Simulation summary

With r2SCAN+rVV10, we obtain for the reaction O-ZnCl* + H2O → O-Zn(OH)* + HCl (co-reactant's ligand exchange; following O-H* + ZnCl2 → O-ZnCl* + HCl; the grafted Zn is bonded to one O and one OH of the surface) on α-cristobalite SiO2(101) at a hydroxyl coverage of 4.9 nm⁻² (one OH per silanol Si) (lateral cell size 1.63 nm²) (remark: not checked against measurements) a reactant adsorption energy (negative if bound) of -1.06 eV, an energy of the separated products relative to the separated reactants of 0.82 eV, a reaction energy ΔE at the best site sampled, with reactants and products at infinite separation of 0.70 eV, a net energy change for adsorption plus surface reaction, starting from separated reactants and excluding product desorption of 0.35 eV and a ΔE_des (gaseous product) of 0.47 eV.
With optB88-vdW//rev-vdW-DF2, we obtain for CH2 adsorbed on (111)-oriented iridium after prior adsorption of 1.9 C₅H₅ groups per nm² (lateral cell area: 1.61 nm²) (remark: the same calculation in rev-vdW-DF2 missed its lab check on clean surfaces; an adsorbed state may be short-lived; the layer has a lower arrangement that the search missed) an E_f (vs. CH4(g), H2(g)) of 0.75 eV.
Calculations on the F–Mn complex (F_i–Mn_Ga) in GaN (charge 0, spin 3/2, about Cs symmetry, nucleus: Ga with 4 N at 1.94 to 1.98 Å, 3.22 Å from the atom with the most spin, mean of 2 alike) with DD-PBE0 on HSE06 geometries yield a ⁶⁹Ga quadrupole coupling constant of 8.49 MHz and an integrated spin magnetization in the atom's Voronoi volume of 0.007 electrons.
With RPBE//rev-vdW-DF2, we obtain for the Langmuir–Hinshelwood step cyclo[CH(O)CHCHCH2CHCH](a) + O(a) → cyclo[CH(O)CHCHCHCHCH](a) + OH(a) over Rh(100) (remark: not checked against measurements) a reaction energy for separately adsorbed reactants and products of -0.39 eV.
With ωB97X-D3(BJ), we obtain for gaseous RuH(iPr-amd)(CO)2 (name: dicarbonyl(N,N'-diisopropylacetamidinato)hydridoruthenium) a zero-point vibrational energy of 7.435 eV.
With r2SCAN on HSE06 geometries, we obtain for Li on Al's site next to S on N's site in wurtzite AlN (P63mc) (charge +2, spin 3/2, about C3v symmetry, nucleus: Al with 4 N at 1.87 to 1.89 Å, 1.89 Å from the atom with the most spin, mean of 6 alike) (remark: the ground state is unsure; the isotropic part lacks core polarization) a ²⁷Al isotropic hyperfine coupling constant of -9.30 MHz and a ²⁷Al dipolar hyperfine coupling b (A∥ = a_iso + 2b) of 0.24 MHz.
Calculations on one impact of a neutral 50 eV Ar atom on (111)-oriented Si slab with each top Si atom singly terminated by Cl (θ = 0°, impact point 0.1 Å from the uppermost Si atom, impact parameter 0.10 Å to an Cl at +2.1 Å and 0.10 Å to an Si at 0 Å relative to the top, Ts = 0 K) with RPBE on r2SCAN geometries (remark: not checked against measurements; the slab is thin for this impact; one trajectory, not a mean) yield a ΔE from the pre-impact slab and free projectile to the relaxed slab and everything that left it, at rest of 6.59 eV.
Calculations on Hf0.5Zr0.5O2 with the monoclinic P21/c structure, N incorporated on 3.12% of anion sites, O-site vacancies (1.56%) providing charge compensation (in-plane cell vectors of the polar phase's (111) plane scaled by -2% biaxial strain, own orientation of lowest energy, one special quasi-random Hf16Zr16O61N2 cell) with GGA-PBEsol (remark: not checked against measurements; the monoclinic phase is strongly distorted) yield a direction-averaged clamped-strain static permittivity of 22.0, an εzz(0) at fixed strain, z along the film normal, long axis ≈55° and twofold axis ≈55° from z, z within its acute angle of 21.1, a mean electronic dielectric constant of 5.21, an ε_min^S (static, smallest principal value) of 17.2, a second-largest principal static permittivity at constant strain of 21.8 and a largest principal static dielectric constant at fixed strain of 26.8.
Calculations on Zr substituting for Ga in GaP (μ_tot(q = 0) = 1 μB, μ_tot(q = -1) = 2 μB) with HSE (remark: such barriers missed their lab check, and real ones can be far lower) yield an electron capture barrier Eb (classical, CCD, initial charge state q = 0) of 0.15 eV and a Marcus barrier for conduction-band electron capture by the 0 charge state of 0.15 eV.
Calculations on the reaction 5 Ti(CH3)Cl3(g) + 3 SiCl4(g) + 16 H2(g) → Ti5Si3(s) + 5 CH4(g) + 27 HCl(g) with rev-vdW-DF2 (remark: this method missed its lab check, putting depositions too far uphill) yield an electronic contribution to the reaction energy of 17.30 eV, a ΔG_rxn (200 °C, each gas at 1 bar) of 12.70 eV, a ΔG_rxn (300 °C, each gas at 1 bar) of 11.62 eV and a ΔG_rxn (400 °C, each gas at 1 bar) of 10.58 eV.
Calculations on γ-InSe (R3m) with 2 % of the In atoms substituted by Ge, i.e. 3.4×10²⁰ Ge per cm³ (bulk, neutral dopants in a periodic supercell, site with 3 Se and 1 In neighbors above the layer midplane (along z), pristine r2SCAN+rVV10 lattice constants, 3m site symmetry, SOC neglected) with TASK on r2SCAN+rVV10 geometries (remark: not checked against measurements; another form is close in energy, and other methods may prefer it; the conduction band edge is ill-defined) yield a doping-induced energy shift of the lowest sublevel of the split minority-spin conduction band minimum of -0.167 eV, a spectral weight of the lowest level of the split conduction band edge (minority spin) of 64 %, an energy shift on doping of the second-lowest component of the split conduction band minimum in the minority-spin channel of 0.223 eV and a minority-spin spectral weight of the second-lowest level of the split conduction band edge of 33 %.
With LAK on r2SCAN geometries, we obtain for a Zn atom (bonded to 4 O; 3.32 Å from the defect) at an O vacancy holding one H (charge -1; as H on metal; the missing O was bonded to 2 In and 2 Zn; nearest metals Zn at 1.8 Å, Zn at 2.0 Å, In at 2.3 Å, In at 2.7 Å and Zn at 3.4 Å) in a-InZnO (In:Zn = 1:5) (remark: such values missed their lab check; a learned potential made the glass; it may ionize in a larger cell; metals trap two of the electrons, and in HSE06 such forms are almost never as stable as charge +1) a ⁶⁷Zn quadrupolar coupling constant C_Q of 31.5 MHz.
Calculations on a single Co adatom at an A step (with a square microfacet) of Os(0001) with transition-state theory on r2SCAN+rVV10 (remark: this method missed its lab check on barriers) yield a Γ_edge per path for hops along the step foot at 25 °C of 0.0086 s⁻¹, a Γ_edge per path for hops along the step foot at 100 °C of 8.5 s⁻¹, a Γ_edge per path for hops along the step foot at 250 °C of 22000 s⁻¹ and a Γ_edge per path for hops along the step foot at 400 °C of 1.7e+06 s⁻¹.
With r2SCAN-D4//rev-vdW-DF2, we obtain for solid Ti(hmds)2(NMe2)Cl (molecular solid, P21/c, 8 f.u. per primitive cell, assumed isostructural with the zirconium analogue) (remark: the same calculation in rev-vdW-DF2 missed its lab check on differences between like compounds) a vibrationless sublimation energy Δ_subE at 0 K of 113.9 kJ/mol, a subl. enthalpy (298 K, ΔE_static − 2RT approximation) of 109.0 kJ/mol and a DFT-D4 dispersion term in the electronic sublimation energy of 83.9 kJ/mol.
Calculations on the Cu–Ca complex (Cu_i–Ca_Hf) in monoclinic HfO2 (P2_1/c) (charge +2, spin 1/2, about C1 symmetry, nucleus: O with 3 Hf at 2.12 to 2.16 Å and 1 O at 2.30 Å, 2.3 Å from the atom with the most spin) with HSE yield a net p-electron spin within the atom's projector augmented-wave sphere of 0.364 electrons.
Calculations on P-doped γ-InSe (space group R3m), 6.25% P on the Se sublattice, 1.1×10²¹ cm⁻³ (bulk van der Waals crystal, ordered neutral dopants on the site next to 3 In in the layer's lower half along z, lattice fixed at undoped-host r2SCAN+rVV10 values, 3m site, without spin-orbit coupling) with HSE06 on r2SCAN+rVV10 geometries (remark: this method missed its lab check; another form is close in energy, and other methods may prefer it) yield a computed ΔEg (undoped host, same hole density, jellium background) of -0.054 eV, an absorption-edge upshift ΔE (undoped host + jellium, same hole concentration p) of 0.900 eV, a hole optical mass in the jellium-doped pure host at equal carrier density of 0.616 m_e and a bare plasma frequency ωp of the pristine host at equal hole density in a uniform neutralising background of 1.54 eV.
With r2SCAN+rVV10, we obtain for the band of the antisymmetric Mo-C stretch of C bonded to three Mo and O (mixed with the skeletal bend at C bonded to three Mo and O; one mode per cell) at the reacting site after the step W(CO)6 → W(CO)5* + CO* on Mo(110) (clean) (A_cell = 1.1 nm²) (remark: the product may have lower forms) a ⟨d⟩ of the stretching bonds of 2.312 Å, a Cartesian interatomic force constant along the bond of 4.7 eV/Å² and a band composition (share of the assigned motion) of 60 %.
Calculations on a Ga atom (bonded to 4 O; 3.64 Å from the defect) at interstitial H (charge -1; as H on metal; nearest metals In at 1.7 Å, Ga at 2.4 Å, Ga at 2.9 Å, In at 2.9 Å and In at 3.2 Å) in amorphous multicomponent oxide with In, Ga and Zn cations in a mole ratio of 3:1:1 with r²SCAN (remark: not checked against measurements; a learned potential made the glass; usually not the lowest form at this charge; without the cell's charged background, about 0.2 eV higher per unit of positive charge; with the core hole its sign may differ) yield a Ga 1s binding energy shift without final-state effects, relative to the Ga average in the defect-free film of -0.04 eV and a Ga 1s binding energy shift in the initial-state approximation, relative to the same atom without the defect of -0.11 eV.
Calculations on an In atom (neighbours O at 2.04, 2.07, 2.12, 2.28 and 2.45 Å; nearest metal In at 3.19 Å; 2.77 Å from the defect) at interstitial H (charge +1; as a hydroxyl; nearest metals Zn at 2.5 Å, Zn at 2.6 Å, In at 2.8 Å, In at 2.8 Å and In at 3.2 Å) in amorphous multicomponent oxide with In, Ga and Zn cations in a mole ratio of 2:1:2 with r²SCAN (remark: such values missed their lab check, which had only other elements; a learned potential made the glass; includes a lasting rearrangement of the glass) yield a ¹¹⁵In NQCC (C_Q) of -378 MHz and a quadrupolar asymmetry of 0.66.
With r2SCAN+rVV10, we obtain for the band of the rock of NH2 bonded to Si (2 modes per cell) at the reacting site after the step N-H* + Si(nPr)Cl3 → N-Si(nPr)Cl2* + HCl on β-Si3N4(0001) with 6.0 NH2 and 6.0 NH per nm² (1.5 nm² cell) (remark: such values missed their lab check in r2SCAN+rVV10; the product may have lower forms) a harmonic vibrational frequency (intensity-weighted average) of 884 1/cm and a harmonic freq. (deuterated, H → D) of 703 1/cm.
With LAK with a full core hole on r2SCAN geometries, we obtain for an O atom (of a hydroxyl; neighbours Ga at 2.00 Å (which has 5 O), Zn at 2.04 Å (4 O), In at 2.35 Å (6 O); H at 0.974 Å; 0.97 Å from the defect) at interstitial H (charge +1; as a hydroxyl; nearest metals Ga at 2.4 Å, In at 2.5 Å, Zn at 2.6 Å, Zn at 2.7 Å and In at 3.2 Å) in amorphous multicomponent oxide with In, Ga and Zn cations in a mole ratio of 2:1:3 (remark: such values missed their lab check; a learned potential made the glass; includes a lasting rearrangement of the glass) an O K-edge absorption onset shift relative to the same atom without the defect of 1.50 eV and a shift of the intensity-weighted mean energy of the O K-edge absorption vs. the same atom with the defect absent of 0.97 eV.
With HSE06 (partly with r2SCAN force constants) + T-matrix and Boltzmann transport, we obtain for Fe substituting for B in c-BN (-2 charge state with 3 unpaired e⁻, excluding scattering by free carriers) (remark: the same calculation in r2SCAN missed its lab check on dopants that give free carriers; the defect's scattering is probably a little low; leaves out scattering by the defect's spin or reorientation; from a small supercell, whose images affect the defect strongly) a critical defect concentration for a 10% drop in κL at room temperature of 3e+18 per cm³ and a critical defect concentration for a 50% drop in κL at room temperature of 5.2e+19 per cm³.
With PBEsol on r2SCAN geometries, we obtain for Hf substituting for Ta in TaN (P-6m2) (remark: not checked against measurements) a heat of solution of hafnium (references: bulk Hf and bulk Ta) of -0.31 eV.
Calculations on the gas-phase ion-pair formation e⁻ + LaCl3·C4H8O → LaCl3⁻ + C4H8O⁺ + e⁻ (thf: tetrahydrofuran) with r2SCAN-D4//ωB97X-D3(BJ) (remark: not checked against measurements) yield a thermochemical threshold at 0 K of 8.74 eV.
With optB88-vdW//rev-vdW-DF2, we obtain for the reaction MoO(HCl)(NH2)Cl3* → MoO(NH2)Cl3* + HCl* on Mo/N-terminated β-Mo2N(001) (remark: the same calculation in rev-vdW-DF2 missed its lab check; only an estimate, as no saddle converged) a reaction barrier measured from the adsorbed reactant of 0.23 eV.
Calculations on the SnSSe-on-SnS2 bilayer, AbC CbA stacked, with the SnSSe layer ordered Se-Sn-S upward (stacking sequence read from the bottom up, capital letters denote anions, lattice-matched by strain) with rev-vdW-DF2 (remark: not checked against measurements; sensitive to the choice of valence shells) yield a total energy relative to the AbC AcB stacking of 87.35 meV per unit cell and a d_int (distance between the layers' facing atomic planes) of 3.754 Å.
With HSE, we obtain for a Sn vacancy defect in cassiterite (SnO2) (total magnetization (μB): 1 for q = -1, 2 for q = -2, metastable minimum for q = -1) (remark: may be a broken-symmetry spin state; one charge is never the lowest (negative U); such energies were too low in their lab check) a vertical optical ionization energy, electron to the conduction band, initial charge state -2 of 2.12 eV and a vertical emission energy for radiative hole capture at charge state -2 of 0.74 eV.
With LAK on r2SCAN geometries, we obtain for a Zn atom (bonded to 4 O; 3.61 Å from the defect) at interstitial H (charge -1; as H on metal; nearest metals Zn at 1.7 Å, In at 1.9 Å, Zn at 2.2 Å, Zn at 3.3 Å and In at 3.5 Å) in amorphous multicomponent oxide with In, Ga and Zn cations in a mole ratio of 5:1:6 (remark: such values missed their lab check; a learned potential made the glass; usually not the lowest form at this charge) a ⁶⁷Zn quadrupolar coupling constant C_Q of 21.3 MHz.
Calculations on the reaction Ti* + 4 F* + 3 HI(g) → Ti vacancy + TiFI3(g) + 3 HF(g) at a top Ti atom (originally bonded to 4 O and 2 F) on fluorinated anatase TiO2(101), with 10.3 F per nm² (A = 1.16 nm² per surface cell) with ωB97M-V//r2SCAN+rVV10 (remark: r2SCAN+rVV10 missed its lab check on which materials etch) yield a ΔE_overall per atom removed of 4.73 eV.
Calculations on an H atom (neighbours Ga at 1.61 Å (which has 3 O), In at 2.09 Å (5 O); nearest O at 2.52 and 2.66 Å) at an O vacancy holding one H (charge +1; as H on metal; the missing O was bonded to 2 In and 1 Ga; nearest metals Ga at 1.9 Å, In at 2.3 Å, In at 2.6 Å, In at 3.2 Å and In at 3.4 Å) in a-InGaO (In:Ga = 2:1) with r²SCAN (remark: such values missed their lab check, which had only other elements; a learned potential made the glass) yield a ²H quadrupole coupling constant C_Q of 0.072 MHz and a quadrupolar asymmetry of 0.23.
With TASK, we obtain for interstitial O near the interface of GeO2 on Ge(001) (5.2 Å into the amorphous GeO2 from interface 1, bonded to 1 Ge + 1 O at charge 0, bonded to 2 Ge at charge -2) (remark: one site in one model; shallow levels aren't counted; the defect moves or rebonds away from this site; its depth differs with its charge) a charge state of lowest formation energy over the whole Ge band gap of -2 e.
Calculations on Bi substituting for C in Si2CN4 (Aea2) with DD-RSH-CAM (remark: spin-orbit coupling matters here, and is left out; this method missed its lab check) yield an E(0/−) - E_VBM of 3.38 eV and an E_CBM - E(0/−) of 4.08 eV.